First-principles data

Calculations on CdHgZnSe3 (P3m1) with DFT (PBEsol) (remark: without LO-TO splitting) yield a highest optical phonon frequency at Γ of 216 cm⁻¹.